We ran r²SCAN on CuFeSe2 in R-3m, rhombohedral (C2/m starting geometry) (remark: doubtful: it includes the strain energy of another functional's geometry) and found that its total energy with respect to the R-3m structure is 0.10 meV per atom.

We ran PET-OMAD-S (machine-learned potential) on zinc-blende SiGe in F-43m, cubic and found that its total energy with respect to the R-3m structure is 1.14 meV per atom.

When CdCl2 in Fm-3m, cubic is calculated with TPSS (remark: doubtful: it includes the strain energy of another functional's geometry), the total energy with respect to the R-3m structure is 194.0 meV per atom.

When LiGaO2 in Pna21 is calculated with MACE-MPA-0 (machine-learned potential), the total energy with respect to the R-3m structure is -59.66 meV per atom.

When Mg3ZnO4 in Cmmm, orthorhombic is calculated with revPBE (remark: doubtful: it includes the strain energy of another functional's geometry), the total energy with respect to the R-3m structure is -2.09 meV per atom.

We ran MACE-MPA-0 (machine-learned potential) on InGaN2 in I-42d and found that its total energy with respect to the R-3m structure is -367.5 meV per atom.